Simulation summary

Compound, Symmetry, Theory, Remark, Excess enthalpy over a mechanical mixture of P63/mmc SrTe and P63/mmc PbTe [meV atom⁻¹]
trigonal Sr5PbTe6, P-31m, vdW-DF3-opt1, doubtful: it includes the strain energy of another functional's geometry, 3.871